{"compound": "amorphous SiO₂ with 4.1 OH/nm²", "system": "reaction O-H* + Si2H6 → O-SiH2(SiH3)* + H2, simulation cell cross-section 1.45 nm²", "method": "ωB97M-V//r²SCAN+rVV10", "remark": "r2SCAN+rVV10 missed its lab check on barriers; one patch of a glass that a learned potential made; the slab has a lower form", "activation barrier from the adsorbed state [eV]": 1.83, "E_TS relative to the separated reactants [eV]": 1.27}
{"compound": "F-terminated Si₀.₅Ge₀.₅(100)-(2×1) with one F per dimer atom", "system": "etch step (*Ge)(*Si)SiF2 + HF(g) → (*Ge)SiF3 + *SiH (HF breaking the Si-Si back bond; once the site has reacted with 1 F2), at the Si that starts bonded to F at 1.59, F at 1.59, Si at 2.34 and Ge at 2.38 Å, whose 2.34 Å bond breaks, 1.22 nm² cell", "method": "HSE06-D3(BJ)//r²SCAN+rVV10 with a ωB97M-V cluster correction", "remark": "r2SCAN+rVV10 missed its lab check on barriers; one random arrangement of the alloy", "activation energy from the adsorbed state [eV]": 1.67, "TS energy relative to isolated reactants [eV]": 1.25, "E_a (reverse) [eV]": 2.54}
{"compound": "hydroxylated wurtzite ZnO(0001), with 5.6 bridging OH per nm²", "system": "reaction O-H* + Sn(iPr)(NMe2)3 → O-Sn(iPr)(NMe2)2* + HNMe2 (first ligand exchange), 1.08 nm² cell", "method": "rev-vdW-DF2//r²SCAN+rVV10", "remark": "r2SCAN+rVV10 missed its lab check on barriers; the polar slab has an unscreened field", "activation energy from the adsorbed state [eV]": 0.11, "E_TS relative to separated reactants [eV]": -1.58, "reverse barrier from the adsorbed products [eV]": 0.40, "overall activation energy, largest rise from any state to a later one, with desorption included [eV]": 0.59}
{"compound": "(0001) facet of LaF₃", "system": "ligand transfer F* + BCl3 → Cl* + BFCl2, which hands Cl to a top La atom (originally bonded to 9 F), 1.33 nm^2 surface supercell", "method": "ωB97M-V//r²SCAN+rVV10", "remark": "r2SCAN+rVV10 missed its lab check on barriers", "activation energy from the adsorbed state [eV]": 0.45, "transition state energy with respect to the separated reactants [eV]": -0.96, "reverse barrier from the adsorbed products [eV]": 0.37, "overall energy barrier, desorption included (largest energy rise from any state to any later state) [eV]": 0.57}
{"compound": "otherwise clean AlAs(110) surface", "system": "reaction PH3(g) + CH3* → PH2* + CH4(g) (exchange with a surface group; the molecule's H atom bonds to the surface group's C atom, and the rest of the molecule stays on the surface) at a surface Al atom, H on an adjacent As, 1.36 nm² surface cell", "method": "ωB97M-V//r²SCAN+rVV10", "remark": "not checked against measurements", "activation energy from the adsorbed state [eV]": 1.31, "E_TS relative to separated reactants [eV]": 0.23, "reverse barrier from the adsorbed products [eV]": 1.10}
{"compound": "Cl-terminated Si(001)-(2×1)", "system": "reaction Sn (second layer) + Si (top layer) → Sn (top layer) + Si (second layer) (direct exchange between the top two layers; the two bonded atoms swap places directly, with no adatom or vacancy to help), periodic surface cell, 2.36 nm²", "method": "RPBE//r²SCAN+rVV10", "remark": "not checked against measurements", "energy barrier [eV]": 2.97, "energy barrier of the reverse step [eV]": 3.04}
{"compound": "hydrogen-terminated silicon (110) surface with one H atom on each topmost Si", "system": "reaction Si-H* + Si2H6 → Si-SiH2(SiH3)* + H2, simulation cell cross-section 1.25 nm²", "method": "optB88-vdW//r²SCAN+rVV10", "remark": "r2SCAN+rVV10 missed its lab check on barriers", "activation barrier from the adsorbed state [eV]": 2.59, "E_TS relative to the separated reactants [eV]": 2.25}
{"compound": "clean Si(001)-2×1 whose outermost atomic layer is Ge", "system": "reaction P (second layer) + Ge (top layer) → P (top layer) + Ge (second layer) (direct exchange between the top two layers; the two bonded atoms swap places directly, with no adatom or vacancy to help), periodic surface cell, 2.36 nm²", "method": "rev-vdW-DF2//r²SCAN+rVV10", "remark": "not checked against measurements", "energy barrier [eV]": 1.67, "energy barrier of the reverse step [eV]": 1.68}
{"compound": "hydrogenated amorphous SiCN with 21 atomic percent hydrogen (simulated as Si₄₆N₃₂C₂₆H₂₈)", "system": "reaction Si-C + HF → Si-F + H-C of one molecule with one Si-C bond, for the bond with the lowest-lying transition state identified", "method": "r²SCAN+rVV10", "remark": "barely checked against measurements; the glass is a bond-switching model; this glass's gap and easiest reactions may be those of defects; probably about 0.2 eV too low, to judge by coupled cluster on molecules", "E_TS − E(lowest state of the molecule beside the bond) [eV]": 0.30}
{"compound": "hydroxylated α-Al2O3(0001), with 15.3 bridging OH per nm²", "system": "reaction O-H* + AlCl3 → O-AlCl2* + HCl (first ligand exchange), 1.37 nm² cell", "method": "rev-vdW-DF2//r²SCAN+rVV10", "remark": "r2SCAN+rVV10 missed its lab check on barriers", "activation energy from the adsorbed state [eV]": 1.04, "E_TS relative to separated reactants [eV]": -1.67, "reverse barrier from the adsorbed products [eV]": 0.36, "overall activation energy, largest rise from any state to a later one, with desorption included [eV]": 1.23}
{"compound": "bare m-HfO₂(001) surface", "system": "etch step *OH + *OH → *O + H2O(g) (H2O forming from OH and a neighbouring OH; once the site has reacted with 2 HBr), 1.06 nm^2 surface supercell", "method": "r²SCAN+rVV10", "remark": "not checked against measurements; the initial surface may have a lower form; the surface is metastable, as it has a lower form", "reaction barrier [eV]": 1.39, "overall energy barrier, desorption included (largest energy rise from any state to any later state) [eV]": 1.90}
{"compound": "β-Si₃N₄(0001) surface with 6.0 OH groups and 6.0 NH groups per nm²", "system": "etch step (*N)SiF3 + HCl(g) → *NH + SiClF3(g) (HCl breaking the last Si-N back bond; once the site has reacted with 2 HF), supercell cross-section 1.50 nm²", "method": "HSE06-D3(BJ)//r²SCAN+rVV10 with a ωB97M-V cluster correction", "remark": "r2SCAN+rVV10 missed its lab check on barriers; the reference surface relaxed to a lower form; the surface is metastable, as it has a lower form", "activation energy from the adsorbed state [eV]": 1.20, "TS energy relative to isolated reactants [eV]": 0.77, "reverse barrier from the adsorbed products [eV]": 1.24}